First-principles data

| crystal | space group | functional | highest longitudinal-optic (LO) polar mode frequency [cm-1] |
|---|---|---|---|
| Na2Li2B2O5 | Cmcm | r2SCAN | 1508 |
| beta-LiUO2(AsO4) | - | r2SCAN | 971 |
| tetragonal Ba4In2Te2S5 | P4/mbm | r2SCAN and r2SCAN+rVV10 | 359 |
| α-Hf2O(PO4)2 | C2/m | r2SCAN | 1264 |
| hexagonal LiBeSb | P6_3mc | r2SCAN | 461 |
| rhombohedral NiF3 | R-3 | PBEsol+U | 655 |
| CaZr(SO4)3 | R3c | r2SCAN | 1325 |
| Ba3Ga10GeO20 | C2/m | r2SCAN | 850 |